Simulation summary

Formula; Space group; Case; Method; Result
Al4Ir2Pt; R-3m; -; HSE; N(E) within ~0.2 eV of EF 0.191 states/eV per atom
WMoRu5Ag; Amm2; -; SevenNet-0 (machine-learned potential); K0 263 GPa
AlIn7N4P4; P3m1; -; M08-HX; theoretical bandgap energy 1.45 eV
CoNiSi2Zr; I-4m2; under uniaxial strain of +2% in the [001] direction, other dimensions fixed; HSE; magnetic moment per atom 0.33 Bohr magnetons per atom